At the DFT (r2SCAN) level, Au4Ta5C3 (space group R-3m) shows a total magnetic moment per atom of 0.00 μ_B/atom.
At the DFT (r2SCAN) level, Ti4C3Sb (space group P6_3/mmc) shows a total magnetic moment per atom of 0.00 μ_B/atom.
According to DFT (r2SCAN), Pd6IrCo2 (space group P-3m1) (remark: the magnetic order is undecided) has a total magnetic moment per atom of 0.00 μ_B/atom.
At the r2SCAN+U level, Fe2Mg7O9 (space group C2) shows a total magnetic moment per atom of 0.00 μ_B/atom.
According to DFT (r2SCAN), Al3CuLa (space group P4/nmm) (remark: the magnetic order is undecided) has a total magnetic moment per atom of 0.10 μ_B/atom.
According to DFT (r2SCAN), MgCdZn2S4 (space group P-4m2) has a total magnetic moment per atom of 0.00 μ_B/atom.
At the DFT (r2SCAN) level, Sr11Si4O19 (space group I-4m2) shows a total magnetic moment per atom of 0.00 μ_B/atom.
At the r2SCAN+D4 level, Ag8C31N24S (space group P1) shows a total magnetic moment per atom of 0.00 μ_B/atom.
At the DFT (r2SCAN) level, rocksalt lithium fluoride shows a total magnetic moment per atom of 0.00 μ_B/atom.
At the r2SCAN+rVV10 level, Na4O5S (space group P2_1) shows a total magnetic moment per atom of 0.00 μ_B/atom.
At the DFT (r2SCAN) level, ordered Sr0.2Ca0.8O (space group C2/m) shows a total magnetic moment per atom of 0.00 μ_B/atom.
At the r2SCAN+rVV10 level, Sr5O4 (space group P4/nmm) shows a total magnetic moment per atom of 0.00 μ_B/atom.